First-principles data

r²SCAN+rVV10 gives Bi$_{8}$S$_{3}$ in R$\bar{3}$m, rhombohedral a real part of the dielectric function at 633 nm of 17 and an ε$_{2}$ at 633 nm of 23.